compound	space group	case	functional	remark	result
[Sr(C$_2$H$_3$O$_2$)(OH)(H$_2$O)$_6$] in water	-	distorted capped square antiprismatic, singlet, ligand bound by 2 carboxyl O; ligand, in any protonation state: acetate	ωB97M-V/SMD//B3LYP-D4 with no outer waters	-	highest occupied MO energy -10.053 eV; energy of the lowest unoccupied molecular orbital (which may be diffuse) 0.434 eV; ΔE$_{solv}$ (continuum model) -153.2 kJ/mol; dipole moment 8.55 D
amorphous ternary oxide containing gallium and zinc in a mole ratio of 5 to 1	-	Ga atom (bonded to 4 O; 3.76 Å from the defect) at interstitial H (charge -1; as a hydroxyl; nearest metals Ga at 2.4 Å, Ga at 2.5 Å, Ga at 2.6 Å, Ga at 3.1 Å and Ga at 3.2 Å)	r2SCAN	such values missed their lab check; a learned potential made the glass; metals trap two of the electrons; includes a lasting rearrangement of the glass	⁷¹Ga quadrupolar coupling constant C_Q -17.4 MHz; asymmetry parameter η of the electric field gradient tensor 0.86
amorphous Ga-Zn oxide (Ga:Zn = 2:1)	-	O atom (bonded to 3 Ga; to 2 Ga and 1 Zn without the defect; 2.90 Å from the defect) at an O vacancy holding one H (charge +1; as H on metal; the missing O was bonded to 3 Ga; nearest metals Ga at 1.6 Å, Ga at 2.2 Å, Ga at 2.7 Å, Zn at 3.2 Å and Ga at 3.5 Å)	LAK on r2SCAN geometries	such values missed their lab check; a learned potential made the glass	electric quadrupole coupling constant C_Q of the O-17 nucleus 4.84 MHz
H$_3$O⁺-assisted cleavage of the Si–O bond by H$_3$PO$_4$ in water for the SiF$_3$-OSiH$_3$ cluster model of SiO$_2$	-	3 further explicit waters, etchant at 1 mol/L, its parts already together, associative path	LC-ωPBE-D3(BJ)/SMD//B3LYP-D4	this method missed its lab check; the change with temperature is unreliable; rough, as its top isn't a saddle	per-bond log10 TST rate (rate in s⁻¹) for 1 M preassociated etchant at T = 80 °C 2.6; per-bond log10 TST rate (rate in s⁻¹) for 1 M preassociated etchant at T = 160 °C 2.6
gas-phase dissociative electron attachment e⁻ + YCl2(NHtBu) → YCl2 + NHtBu⁻	-	-	PBE0-D3(BJ)//ωB97X-D3(BJ)	not checked against measurements	E$_{th}$ (thermochemical, 0 K) 3.38 eV
N on O's site near the interface of amorphous HfO2 on amorphous In2O3	-	2.3 Å into the amorphous In2O3 from interface 1	HISS	one site in one model; includes a wider rearrangement of the stack; an unsure charge correction; its depth differs with its charge; the same calculation in HSE06 missed its lab check	(+7/+5) charge transition level above the a-In$_2$O$_3$ VBM 1.73 eV
Ge3≡Ge• dangling bond near the HfO$_2$/Ge(001) interface	-	0.7 Å into the Ge from interface 2, the lower (001) face of Ge against HfO2, total charge 0, reaction: Ge-H + H2O → Ge-OH + H2	HISS + transition-state theory with a kT/h prefactor	one path at one site in one model; may include a change elsewhere in the stack; not checked against measurements	log10 of the ZPE-corrected forward rate constant in s⁻¹ at 125 °C -7.1; log10 of the ZPE-corrected forward rate constant in s⁻¹ at 400 °C 1.3; log10 k_−1 (k_−1 in s⁻¹, reverse step, ZPE-corrected) at 125 °C -9.1; log10 k_−1 (k_−1 in s⁻¹, reverse step, ZPE-corrected) at 400 °C 0.1
reaction ZrCl4(g) + 5 [Al(CH3)2Cl]2(g) → ZrAl3(s) + 7 Al(CH3)Cl2(g) + 13 CH3(g)	-	-	RPBE//rev-vdW-DF2	this method missed its lab check, putting depositions too far uphill	reaction energy from total electronic energies 26.63 eV; reaction free energy ΔG(T = 200 °C, p$_i$ = 1 bar for each gas) 15.16 eV; reaction free energy ΔG(T = 300 °C, p$_i$ = 1 bar for each gas) 13.09 eV; reaction free energy ΔG(T = 400 °C, p$_i$ = 1 bar for each gas) 11.04 eV
clean GaAs (111)B substrate with the (2×2) surface structure	-	reaction GaCl3(g) → GaCl2* + Cl* (dissociative adsorption) at two atoms of one trimer (bare As and bare As), 1.66 nm² cell	RPBE//r2SCAN+rVV10	not checked against measurements	adsorption energy before reaction, E(adsorbed) − E(separated) 0.03 eV; reaction energy from separated reactants to product 0.53 eV
baddeleyite-type HfO$_2$	-	titanium atom occupying a hafnium lattice site complexed with interstitial nitrogen, net spin 1 μB at charge 0 and 0 μB at charge -1	HISS + one-dimensional multiphonon theory with HSE06 coupling	one charge is never the lowest (negative U); depends on where the coupling is taken; such values missed their lab check badly, and real capture can be far faster	electron-capture cross section of the 0 charge state at room temperature, direct multiphonon process 5e-22 cm²
a-InGaZnO$_4$ dosed with 6.0 HCl per nm², starting from the bare surface	-	recoil ejection of Cl from the surface, kick along the outward normal to the Cl atom, which has 1 Cl-Zn bond to the surface and lies 0.59 Å below the highest atom, 1.16 nm² cell at 0 K	r2SCAN molecular dynamics	not checked against measurements; the fragment may still share charge with the slab where its flight was stopped; a learned potential made the glass; from the kinematics of one elastic head-on hit from behind, so not a sputtering threshold	minimum He ion energy needed to transfer the threshold recoil energy 13.6 eV; minimum Ne ion energy needed to transfer the threshold recoil energy 5.38 eV; minimum Ar ion energy needed to transfer the threshold recoil energy 5.00 eV; minimum Kr ion energy needed to transfer the threshold recoil energy 5.96 eV; minimum Xe ion energy needed to transfer the threshold recoil energy 7.43 eV; minimum incident electron energy to transfer the threshold recoil energy 74.9 keV
wurtzite GaN	P63mc	P on N's site next to a vacancy of N, net spin 0 μB at charge +1 and 1 μB at charge 0, in a metastable form at charge +1	HISS	such values missed their lab check	vertical excitation energy from the defect level to the CBM, initial charge state 0 1.75 eV; vertical emission energy for recombination of a valence band hole with the defect in charge state 0 2.31 eV; vertical photoionization energy for hole emission from charge state +1 4.01 eV
hydroxylated monoclinic ZrO2(-111), with 4.5 bridging OH per nm²	-	surface O atom (bonded to H and Zr, and to Mo of the adsorbate; 0.2 Å above the adsorbate-free surface's top heavy atom) beside intact adsorbed MoOCl4, coverage 0.75 per nm²	HSE06 ΔSCF on r2SCAN+rVV10 geometries	its lab check passed, but had no case like this; a bond of the surface opens	E$_B$(O 1s) (adsorbate-free surface E$_{vac}$ = 0, calibrated to one experimental line) 536.46 eV; ΔBE(O 1s) vs. the substrate peak 1.82 eV
otherwise H-terminated Ge(110)	-	band of the umbrella of SiH3 bonded to Ge (one mode per cell) at the reacting site before the step SiH3* → SiH* + H2(g) (at two bonded surface atoms (Ge-SiH3 and Ge-H)), 1.4 nm² cell	r2SCAN+rVV10	not checked against measurements	surface-normal component of the infrared intensity per cell 100 km/mol
cubic Cu	Fm$\bar{3}$m	[1$\bar{1}$0]-oriented step edge on the (110) face, unreconstructed, one layer high, from the vicinal (5 5 -1) surface with terraces 8.9 Å wide	PBEsol	the same calculation in r2SCAN+rVV10 missed its lab check	energy to form one repeat length of step edge 8 meV; ledge energy per unit length 3.1 meV/Å
amorphous indium gallium zinc oxide with an atomic ratio of In:Ga:Zn = 2:1:3	-	O atom (bonded to 1 In, 1 Ga and 2 Zn; 3.27 Å from the defect) at an O vacancy holding one H (charge +1; as H on metal; the missing O was bonded to 1 In, 1 Ga and 2 Zn; nearest metals Zn at 1.8 Å, Zn at 1.9 Å, In at 2.2 Å, Ga at 2.3 Å and Zn at 3.4 Å)	r2SCAN	such values missed their lab check; a learned potential made the glass	electric quadrupole coupling constant C_Q of the O-17 nucleus 2.32 MHz; asymmetry parameter η of the electric field gradient tensor 0.82
hydroxylated α-Al$_2$O$_3$(0001) slab carrying 15.3 bridging OH groups per square nanometer of surface	-	Si atom (in a molecule with no bond to the surface; bonded to N and 3 C; one of 2 alike) of intact adsorbed SiMe3(NHSiMe3), coverage 0.73 per nm²	r2SCAN on r2SCAN+rVV10 geometries	-	Bader atomic charge q(Si) in the electronic ground state 2.88 e; final-state partial charge on Si from Bader analysis, including the charge of the core hole 2.15 e; Bader electrons gained by the adsorbate upon core-hole creation (overestimates the charge transfer) 0.06
luzonite-type Ga$_{0.75}$Al$_{0.25}$As	-	phosphorus atom occupying an arsenic lattice site, an ordered alloy	r2SCAN	-	net atomic charge of P from Bader analysis, defect charge state 0 -1.23 e
an N vacancy with added O near the interface of SiO2 on GaN(1-100)	-	0.5 Å into the GaN from interface 1	TASK	one site in one model; a metastable level in HSE06; the same calculation in HSE06 missed its lab check	ε(+1/0) − E$_{VBM}$, GaN 2.81 eV; ε(0/-1) − E$_{VBM}$, GaN 2.23 eV
gas-phase dissociative electron attachment e⁻ + Si(SiMe3)F3 → Si(SiMe3)F2⁻ + F	-	-	CCSD(T)//ωB97X-D3(BJ)	not checked against measurements	E$_{th}$ (thermochemical, 0 K) 5.32 eV
gas-phase electron-impact dissociative ionization Mn(CF$_3$)(CO)$_5$ + e⁻ → CO⁺ + Mn(CF$_3$)(CO)$_4$ + 2e⁻	-	-	r2SCAN-D4//ωB97X-D3(BJ)	not checked against measurements	E$_{th}$ (thermochemical, 0 K) 15.50 eV
the reaction MoOCl4* → MoCl4* + O* on Si-terminated Mo3Si(110) precovered with 8.9 Si per nm²	-	1.35 nm² cell	RPBE//rev-vdW-DF2	an adsorbed state may be short-lived; it may split as it lands; the surface itself rearranges; only an estimate, as no saddle converged	forward activation barrier from the adsorbed reactant 0.89 eV
initially bare bixbyite-type Y$_2$O$_3$(111) after O → 2 Br exchange at 0.5 O sites per nm²	-	1.94 nm² cell	r2SCAN+rVV10	-	E$_{VBM}$ − E$_{vac}$ for the upper half of the slab -6.19 eV; lowest empty level of the top half of the slab, measured from vacuum -2.30 eV
bare hexagonal La2O3(0001)	-	etch step *La + *OH + HBr(g) → *La-Br + H2O(g) (HBr turning OH into H2O; once the site has reacted with 1 HBr), 1.20 nm² cell	r2SCAN+rVV10	-	length of the newly formed La–Br bond in the product 3.11 Å
reactant complex of the gas-phase protolysis ScCp2Cl + N2H4 → Sc(NH2NH)CpCl + CpH	-	singlet	ωB97X-D3(BJ)	-	separation of the hydrogen and carbon atoms between which the reaction forms a bond 2.69 Å; H-C Mayer bond order (bond formed by the reaction) 0.00
Al$_{0.25}$Ga$_{0.75}$N(0001)–Al$_2$O$_3$ interface structure	-	Al atom (bonded to 5 O at 1.78 to 1.96 Å; bonded to the added O; 1.7 Å into the amorphous Al2O3 from the interface at the Ga face (0001) of Al0.25Ga0.75N) at a Ga dangling bond (backed by three N) with added OH (charge 0; 0.3 Å into the amorphous Al2O3 from the interface at the Ga face (0001) of Al0.25Ga0.75N) in a stack	HSE06 ΔSCF	atoms' shifts narrowly missed their lab check; one small model of the interface; the glass has partly ordered; the frozen core made Al's shifts 12% off in test molecules; includes this model's interface dipole	ΔBE(Al 2p) vs. the interior average of defect-free Al$_{0.25}$Ga$_{0.75}$N 1.12 eV
ordered Hf$_{0.5}$Zr$_{0.5}$O$_2$	Pc	tantalum atom occupying a hafnium lattice site, polar orthorhombic phase, Hf and Zr in alternate (001) planes, charge 0, spin 1/2, about C1 symmetry, nucleus: O with 1 Hf at 2.12 Å, 2 Zr at 2.15 to 2.24 Å and 1 Ta at 2.23 Å, 2.23 Å from the atom with the most spin	DD-PBE0 on HSE06 geometries	-	¹⁷O Fermi contact term 0.21 MHz; A$_{dip}$(¹⁷O) (A∥ = A$_{iso}$ + 2A_dip) -3.26 MHz; oxygen-17 quadrupole coupling constant (QCC) 0.70 MHz; atomic spin population (Voronoi partitioning) 0.034 electrons
amorphous In-Ga-Zn oxide (In:Ga:Zn = 1:3:2)	-	O atom (bonded to 1 Ga and 2 Zn; 3.50 Å from the defect) at an O vacancy holding one H (charge -1; as H on metal; the missing O was bonded to 2 Ga and 1 Zn; nearest metals Ga at 1.5 Å, Ga at 1.6 Å, Zn at 2.0 Å, Ga at 3.5 Å and Zn at 3.5 Å)	r2SCAN	not checked against measurements; a learned potential made the glass; metals trap two of the electrons, and in HSE06 such forms are almost never as stable as charge +1; without the cell's charged background, about 0.2 eV higher per unit of positive charge; with the core hole its sign may differ	O 1s binding energy shift without final-state effects, relative to the O average in the defect-free film -0.45 eV; O 1s binding energy shift without final-state effects, relative to the same atom in the absence of the defect -0.07 eV
bilayer of GaSe-type GaInS2 (S-In-Ga-S from the bottom) on ZrS2 in AbC BaaB stacking	-	sites lettered from the bottom, anions in capitals, strained to a common lattice	rev-vdW-DF2 with spin-orbit coupling	not checked against measurements	E$_{VBM}$ relative to the top-surface vacuum level, at k = Γ + 0.24(K − Γ) -6.227 eV; layer 1 character of the valence-band maximum (bottom layer = 1) 32 %; layer 2 character of the valence-band maximum (bottom layer = 1) 68 %; E$_C$(M) − E$_{vac}$,top -5.124 eV; CBM weight on layer 1 from the bottom 99 %; CBM weight on layer 2 from the bottom 1 %
cubic CaF$_2$	-	cadmium atom occupying a calcium lattice site	r2SCAN with HSE06 band edges	the host's gap may be too narrow	(2-/0) transition level above the valence band 7.83 eV; (2-/0) transition level below the conduction band 1.62 eV
bixbyite In$_2$O$_3$	-	gold atom occupying an indium lattice site, charge +1, spin 1/2, on the In site with 6 O at a mean 2.18 Å, about Ci symmetry, nucleus: In with 6 O at 2.13 to 2.23 Å, 3.87 Å from the atom with the most spin, mean of 2 alike	PBEsol on HSE06 geometries	this charge is never the stable one	atomic spin population (Voronoi partitioning) 0.004 electrons
single Cu adatom on the Ta_0.75Si_0.25 top layer of Ta(110)	-	-	transition-state theory on RPBE with r2SCAN+rVV10's prefactor	not checked against measurements; probably depends on the cell's size; the added element's arrangement is assumed; the prefactor is assumed, and may be tenfold off	site-exchange rate per path with a top-layer atom, 25 °C 7200 s⁻¹; site-exchange rate per path with a top-layer atom, 100 °C 410000 s⁻¹; site-exchange rate per path with a top-layer atom, 250 °C 4.1e+07 s⁻¹; site-exchange rate per path with a top-layer atom, 400 °C 5.3e+08 s⁻¹